Simulation summary

Task: estimate the DFT-HSE06 result for the O self-interstitial (Oᵢ) in cubic yttrium oxide (charge -1, spin 1/2, about C1 symmetry, nucleus: Y with 7 O at 2.26 to 2.38 Å, 2.26 Å from the atom with the most spin, mean of 2 alike) (remark: this charge is never the stable one).
Answer: net spin on the atom (in its Voronoi cell) -0.007 electrons, net s spin on the atom (in its PAW sphere) -0.002 electrons, net p spin on the atom (in its PAW sphere) -0.003 electrons, net d spin on the atom (in its PAW sphere) -0.009 electrons and net f spin on the atom (in its PAW sphere) 0.001 electrons

Task: estimate the DFT-r2SCAN result for the 16 Ga atoms in amorphous In-Ga-Zn-O (In:Ga:Zn = 4:2:3) (defect-free, quenched sample 5) (remark: not checked against measurements; a learned potential made the glass).
Answer: standard deviation over atoms of the initial-state Ga 1s shift 0.22 eV, lowest initial-state Ga 1s binding-energy shift (relative to their mean) -0.62 eV and highest initial-state Ga 1s binding-energy shift (relative to their mean) 0.31 eV

Task: estimate the CCSD(T)//PBE0-D3(BJ) result for the gas-phase reaction Hf(MeCp)Me3 → Hf(MeCp)Me2 + Me (remark: not checked against measurements).
Answer: bond dissociation enthalpy at 298 K 326.1 kJ/mol

Q: What does LAK ΔSCF on r2SCAN geometries give for a random atom in amorphous In₂O₃ (a-In₂O₃) (defect-free) (remark: not checked against measurements; a learned potential made the glass)?
A: The core-level In 3d binding-energy shift (relative to its element's mean in the defect-free film, mean over 8 sites) is -0.02 eV, the core-level In 3d binding-energy shift (relative to its element's mean in the defect-free film, lowest of 8 sites) is -0.32 eV, the core-level In 3d binding-energy shift (relative to its element's mean in the defect-free film, highest of 8 sites) is 0.24 eV, the scatter (1σ) of the core-level In 3d binding-energy shift (over 8 sites) is 0.19 eV, the core-level O 1s binding-energy shift (relative to its element's mean in the defect-free film, mean over 32 sites) is 0.02 eV and the core-level O 1s binding-energy shift (relative to its element's mean in the defect-free film, lowest of 32 sites) is -0.56 eV.

Task: estimate the RPBE ΔSCF on r2SCAN+rVV10 geometries result for an O atom (in C8H10O2Ru; bonded to C, and to 2 W of the surface) of reacted tricarbonyl(2,3-dimethylbutadiene)ruthenium (split into C8H10O2Ru (on W) and CO (on W)) on pristine W(110) (coverage 0.88 per nm²) (remark: its lab check passed, but had no case like this; other products may be lower).
Answer: core-level O 1s binding energy (from the Fermi level, calibrated to one measured line) 531.30 eV

Task: estimate the DFT-r2SCAN result for the Si-Cl pair (Si_C–Cl_C) in 4H-silicon carbide (4H polytype, charge +3, C1 symmetry, local vibrational mode: the highest of 2, in a phonon gap).
Answer: share of the mode's kinetic energy (on the defect's Si) 0.36, share of the mode's kinetic energy (on a nearby C, the higher in share of 2 such) 0.13, share of the mode's kinetic energy (on a Si 2.12 Å from the defect's Si) 0.11, share of the mode's kinetic energy (on a Si 2.14 Å from the defect's Si) 0.09, share of the mode's kinetic energy (on a nearby C, the lower in share of 2 such) 0.07 and share of the mode's kinetic energy (on a Si 2.17 Å from the defect's Si) 0.03

Task: estimate the transition-state theory on optB88-vdW//r2SCAN+rVV10 result for the reaction [C6H6N]* + Ru(PhEt)(Et-chd) → [C6H6N]Ru(PhEt)* + Et-chd (Ru(PhEt)(Et-chd) = (1-ethyl-1,4-cyclohexadiene)(ethylbenzene)ruthenium) at a full inhibitor layer of aniline (bound by aniline → C6H6N* + ½ H2; 1.9 per nm²) on bare Ru(0001) (1.57 nm² cell, gas at 10 Pa) (remark: not checked against measurements; from a constrained structure, not a true saddle; the true top may be higher; with estimated vibrations).
Answer: Arrhenius activation energy of the reaction from the adsorbed state (250 °C) 1.44 eV, log10 of the rate constant of the reaction from the adsorbed state in s⁻¹ (250 °C) 1.2 and log10 of the reaction probability per collision (250 °C) -6.9

Task: estimate the DFT-r2SCAN result for a Zn atom (bonded to 3 O; to 4 O without the defect; 1.72 Å from the defect) at an O vacancy (charge 0; the missing O was bonded to 1 In and 3 Zn; nearest metals Zn at 1.5 Å, Zn at 1.7 Å, In at 1.9 Å, Zn at 2.5 Å and Zn at 3.6 Å) in amorphous In-Ga-Zn oxide (In:Ga:Zn = 1:1:4) (remark: not checked against measurements; a learned potential made the glass; with the core hole its sign may differ).
Answer: initial-state Zn 1s binding-energy shift (relative to its element's mean in the defect-free film) 0.49 eV and initial-state Zn 1s binding-energy shift (relative to the same atom without the defect) 0.69 eV

Task: estimate the rev-vdW-DF2//r2SCAN+rVV10 result for CF₂/α-MoO₃(010) (clean surface) (coverage 0.77 per nm², intact) (remark: not checked against measurements; electrons probably enter the slab's conduction band, so it's sensitive to the cell and method).
Answer: adsorption energy (negative if bound) -2.17 eV

Q: What does CCSD(T)//ωB97X-D3(BJ) give for F⁻ formation from gaseous SOF by electron-induced ion-pair dissociation, leaving SO⁺ (remark: not checked against measurements)?
A: The thermochemical threshold energy at 0 K is 10.51 eV.

Task: estimate the optB88-vdW//rev-vdW-DF2 result for SiH₂Br(ads) → SiHBr(ads) + H(ads) on tetragonal MoSi₂(110) (Mo/Si termination) (remark: the same calculation in rev-vdW-DF2 missed its lab check; a lower path, on which other bonds change too, may exist; further bonds break past the saddle).
Answer: activation barrier from the adsorbed reactant 0.58 eV

Task: estimate the HSE06 on r2SCAN geometries result for an In atom (bonded to 6 O; 3.18 Å from the defect) at interstitial H (charge -1; as H on metal; nearest metals Zn at 1.6 Å, Zn at 1.7 Å, In at 3.2 Å, In at 3.4 Å and Zn at 3.4 Å) in low-density amorphous structure of InGaZnO₄ at 5.53 grams per cubic centimetre (remark: such values missed their lab check, which had only other elements; a learned potential made the glass; usually not the lowest form at this charge).
Answer: quadrupole coupling C_Q of ¹¹⁵In 282 MHz

Task: estimate the rev-vdW-DF2 result for SiMe3(NEt2) adsorbed on TiN(111), with a full layer of O in the places of the next N, and H on one O in three (coverage 1.08 per nm², intact) (remark: not checked against measurements; an idealized termination).
Answer: adsorption energy (negative if bound) -1.09 eV

Q: What does DFT-HSE06 give for fcc iridium in Fm3̄m (r2SCAN structure)?
A: The ballistic conductance per area (across the (001) plane) is 1.93 ×10¹⁵ S/m², the ballistic conductance per area (across the (110) plane) is 1.92 ×10¹⁵ S/m² and the ballistic conductance per area (across the (111) plane) is 1.79 ×10¹⁵ S/m².

Task: estimate the B2GP-PLYP-D3(BJ)//ωB97X-D3(BJ) result for the gas-phase DEA pathway from Al(CF₃)₂ to the fragment anion CF₃⁻ and its neutral counterpart Al(CF₃) (remark: not checked against measurements).
Answer: thermochemical threshold energy at 0 K -0.08 eV

Task: estimate the DFT-r2SCAN result for a Ga atom (bonded to 4 O; 3.17 Å from the defect) at interstitial H (charge +1; as a hydroxyl; nearest metals Ga at 2.4 Å, In at 2.6 Å, In at 2.9 Å, Zn at 3.0 Å and Ga at 3.1 Å) in amorphous In-Ga-Zn-O (In:Ga:Zn = 2:3:1) (remark: such values missed their lab check; a learned potential made the glass; includes a lasting rearrangement of the glass).
Answer: quadrupole coupling C_Q of ⁷¹Ga 21.2 MHz and field-gradient asymmetry η 0.39

Task: estimate the optB86b-vdW on r2SCAN geometries result for Mg diffusion via vacancies in cubic ruthenium aluminide in Pm3̄m (on Ru's site, paired with a vacancy of Ru) (remark: not checked against measurements).
Answer: solute-vacancy binding energy (positive if they attract) 0.21 eV

Q: What does ωB97M-V//r2SCAN+rVV10 give for the reaction Al* + 3 F* + 2 NH3(g) → Al vacancy + AlF3(NH3)2(g) at a top Al atom (originally bonded to 3 F and 3 O) on fluorinated α-Al2O3(0001), with 10.2 F per nm² (in a rebuilt form of the surface, 1.37 nm² cell) (remark: not checked against measurements; the starting site has a lower form; the surface has many rebuilt forms, and lower ones may exist)?
A: The overall reaction energy per atom removed is 1.87 eV.

Q: What does PBE0-D3(BJ) give for gaseous WCl2(OH)4?
A: The shortest W-Cl distance (centre to ligand) is 2.369 Å, the longest W-Cl distance (centre to ligand) is 2.403 Å, the shortest W-O distance (centre to ligand) is 1.849 Å, the longest W-O distance (centre to ligand) is 1.869 Å, the intrinsic atomic orbital charge on the central W is 1.92 e and the Bader charge on the central W is 3.10 e.

Q: What does B2GP-PLYP-D3(BJ)//ωB97X-D3(BJ) give for the gas-phase dissociative electron attachment e⁻ + SiI(OMe)3 → Si(OMe)3⁻ + I (remark: not checked against measurements)?
A: The thermochemical threshold energy at 0 K is 2.30 eV.

Task: estimate the DFT-HSE06 result for an O vacancy near the interface of SiO2 on 4H-SiC(11-20) (3.1 Å into the amorphous SiO2 from interface 1, at a site bonded to 2 Si) (remark: one site in one model; shallow levels aren't counted).
Answer: stable charge across the gap of 4H-SiC 0.00 e

Task: estimate the DFT-HSE06 result for an O vacancy with added NH near the interface of amorphous SiO2 on amorphous InGaZnO4 (1.3 Å into the amorphous InGaZnO4 from interface 1) (remark: one site in one model; a lower structure may be missing; not checked against measurements).
Answer: binding energy (positive if bound) relative to a free NH radical (Fermi level at mid-gap of amorphous InGaZnO4) 1.97 eV and binding energy (positive if bound) relative to a free NH radical (Fermi level at the CBM of amorphous InGaZnO4) 4.59 eV

Q: What does rev-vdW-DF2 with spin-orbit coupling give for a stack of MoS2, MoS2 and WS2 (bottom to top) in AbA BaB CbC stacking (sites lettered from the bottom, anions in capitals, strained to a common lattice) (remark: not checked against measurements)?
A: The valence band maximum relative to the vacuum above (at Γ) is -5.487 eV, the share of the valence band maximum on layer 1 from the bottom is 16 %, the share of the valence band maximum on layer 2 from the bottom is 56 %, the share of the valence band maximum on layer 3 from the bottom is 27 %, the conduction band minimum relative to the vacuum above (at 0.53 of the way from Γ to K) is -4.423 eV and the share of the conduction band minimum on layer 1 from the bottom is 30 %.

Q: What does CCSD(T)//PBE0-D3(BJ) give for the gas-phase reaction SiH3(vinyl) → SiH2 + C2H4 (remark: not checked against measurements)?
A: The reaction enthalpy at 298 K is 225.4 kJ/mol.

Q: What does r2SCAN+rVV10 give for a C atom (in CH3; bonded to 3 H, and to Si of the surface) of reacted AlMe2(OiPr) (split into C4H10AlClO (with Cl from the slab, with no bond to the surface) and CH3 (on Si)) on Si(100)-(2×1), with one Cl on each dimer atom (coverage 0.85 per nm²) (remark: other products may be lower)?
A: The bond length C-H is 1.09 Å, the bond length C-Si (to the surface) is 1.88 Å and the height above the adsorbate-free surface's top heavy atom is -0.1 Å.

Task: estimate the RPBE//rev-vdW-DF2 result for the reaction SiI3OC(CH3)(CHC(CH3)(O))* → acac* + SiI3* on Si-terminated CoSi2(111) (acac: acetylacetonate) (remark: only an estimate, as no saddle converged).
Answer: energy of the transition state relative to the gas-phase reactant 1.55 eV

Q: What does HSE06 on r2SCAN geometries give for an extra Ru atom in amorphous SiOCN with 11% H (mean over cells' lowest sites) (remark: not checked against measurements; the glass is a bond-switching model)?
A: The transition level above valence band (+2/+1) is 1.11 eV, the transition level above valence band (+1/0) is 1.90 eV and the transition level above valence band (0/-1) is 3.52 eV.

Q: What does ωB97M-V//ωB97X-D3(BJ) give for the unimolecular decomposition of gaseous Rh(PH₃)⁺ to PH₃⁺ and atomic rhodium (remark: not checked against measurements; a ground state's spin is unsure; an atom's spin-orbit lowering may be too small)?
A: The dissociation energy at 0 K is 4.93 eV.

Task: estimate the PBEsol (partly with r2SCAN force constants) + T-matrix and Boltzmann transport result for Zr on B's site in zinc-blende BP in F-43m (charge +1, Zr relaxed off the site, no free-carrier scattering, 1e20 defects/cm³, 300 K, relaxation-time approximation) (remark: the same calculation in r2SCAN missed its lab check on dopants that give free carriers; from a small supercell, whose images affect the defect strongly).
Answer: phonon frequency (below which 50% of the heat is carried) 2.6 THz and phonon mean free path (below which 50% of the heat is carried) 540 nm

Task: estimate the LAK on r2SCAN geometries result for a Zn atom (bonded to 4 O at 1.90 to 2.01 Å) in amorphous In-Ga-Zn-O (In:Ga:Zn = 1:2:1) (defect-free, quenched sample 1) (remark: such values missed their lab check; a learned potential made the glass).
Answer: quadrupole coupling C_Q of ⁶⁷Zn 17.3 MHz

Task: estimate the DFT-HSE06 result for P interstitial migration in zircon-type ZrSiO₄ (path: the lowest for long-range travel along one line, charge -1) (remark: a rival form or path lies close; not checked against measurements).
Answer: lowest principal value of the saddle's elastic dipole less the ground state's orientation average (positive if it expands the crystal) -10.4 eV, middle principal value of the saddle's elastic dipole less the ground state's orientation average (positive if it expands the crystal) -3.2 eV and highest principal value of the saddle's elastic dipole less the ground state's orientation average (positive if it expands the crystal) 9.8 eV

Task: estimate the r2SCAN + a Boltzmann size-effect model result for CaNi2P2 in I4/mmm ((001) top surface, current in that plane and perpendicular to [100], single crystal with fully diffuse surfaces) (remark: not checked against measurements; its bulk resistivity comes from a calculation that missed its lab check).
Answer: square-wire resistivity at 295 K (5 nm wide) 48.4 μΩ cm, square-wire resistivity at 295 K (10 nm wide) 33.2 μΩ cm and square-wire resistivity at 295 K (20 nm wide) 25.4 μΩ cm